Simulation summary

Task: estimate the HSE06+BSE result for Zr2SiGeO8 [I-4m2].
Answer: binding energy Eb of the lowest-energy direct exciton 0.846 eV, first bright exciton energy EX 5.941 eV and BSE refractive index at 589 nm 2.069

Q: What does HSE give for V_Pd^0 (next to 11 Cu and 1 Pd) in Pd-Cu compound Pd3Cu13 [Amm2] (palladium-rich, 32 atoms/cell) (remark: doubtful: it includes the strain energy of another functional's geometry)?
A: The formation energy E_f is 1.65 eV.

Q: What does PET-OMAD-S (machine-learned potential) give for Ga6AlInAs7Sb [Cm]?
A: The modulus of rigidity (Hill average) is 33.04 GPa, the Young's modulus E in the Hill approximation is 83.69 GPa, the frequency of the highest optical mode at Γ in the computed cell is 328.6 cm^-1, the mixing energy relative to Ga6Al2As7Sb and Ga6In2As7Sb in the Cm structure is 1.782 meV per atom, the Voigt-Reuss-Hill Poisson ratio ν_VRH is 0.266 and the empirical Vickers hardness estimate is 4.989 GPa.

Q: What does HSE12s give for a neutral Cu interstitial in RuBr3 [P63/mcm] (24-atom cell)?
A: The D(E) averaged from about 0.4 eV below to about 0.4 eV above EF is 0.159 states/eV per atom.

Q: What does vdW-DF give for the (100) facet of Ir-Zn compound Ir3Zn [I4/mmm] (5.7 Å thick)?
A: The D(E) averaged from about 0.2 eV below to about 0.2 eV above EF is 1.080 states/eV per atom.

Task: estimate the optPBE-vdW result for the (110) facet of ScNbP (scandium niobium phosphide) [Pnma] (9.4 Å thick).
Answer: D(E) averaged from about 0.2 eV below to about 0.2 eV above EF 0.676 states/eV per atom

Q: What does GGA-PBEsol give for VNiGe (vanadium nickel germanide) [P21/m]?
A: The Debye temperature ΘD from the average sound velocity is 457.7 K.

Task: estimate the r²SCAN result for P substituting for S in CuIn2AsS2 [I-4m2] (1 in 10).
Answer: lattice parameter along the a axis 4.103 Å, unit-cell edge length c 16.80 Å, average distance from the dopant site to its 4 nearest neighbors 2.380 Å and change in cell volume per atom 0.038 %

Task: estimate the vdW-DF-cx result for the (11-20) facet of SrCoGe2 (strontium cobalt germanide) [R-3m] (4.0 Å thick) (remark: doubtful: the average over energy may be far from the value at the Fermi level itself, and can even change the other way).
Answer: D(E) averaged from about 0.2 eV below to about 0.2 eV above EF 0.967 states/eV per atom

Q: What does r²SCAN give for Ge_Al (site 2 of 2) in Ti-Ni-Al compound Ti12NiAl3 [P4/mmm] (1/6 substitution)?
A: The energy of substitution is -0.66 eV.

Q: What does PET-OMAD-S (machine-learned potential) give for Rb2PdH4 (rubidium palladium hydride) [P42/mnm]?
A: The formation energy per atom is -0.30 eV/atom.

Task: estimate the r²SCAN result for Ca2CuGe2 (calcium copper germanide) [C2/m].
Answer: formation energy per atom -0.61 eV/atom